First-principles data

formula; space group; theory; remark; mixing energy relative to BeSe and CdSe in the F-43m structure [meV atom⁻¹]
BeCdSe2; P-4m2, #115; DFT (PBEsol); doubtful: the cell and its end members may not have kept one structure; 69.92